Computed values

At the LDA level, Sb at the Se position in beta-InSe (substituted fraction x = 1/16) (remark: doubtful: the moment doesn't fit the electron count, so bands are partly filled on this k-mesh) shows a net spin magnetic moment per cell of 0.556 μB and a largest on-site spin moment of 0.050 μB.

According to PBEsol, Ga$_2$Al$_6$SiN$_7$ (Pm, monoclinic) (distant dopant pair) (remark: doubtful: the moment doesn't fit the electron count, so bands are partly filled on this k-mesh) has a net spin magnetic moment per cell of 0.737 μB and a largest on-site spin moment of 0.074 μB.